Calculated properties

tetragonal CaPdGe3 (I4mm, no. 107), wavelength: 633, thickness: 10
functional: GGA-PBEsol
C*: 7
solar absorption efficiency of a flat surface: 38 %
visible light transmittance of a film 10 nm thick: 21 %
spectral bandwidth of optical hyperbolicity: 0.00 eV
polarization-dependent reflectance difference (633 nm): 4 points

orthorhombic Sr2YH7 (Immm, no. 71)
functional: r2SCAN+rVV10
net magnetization: 0.00 μB per atom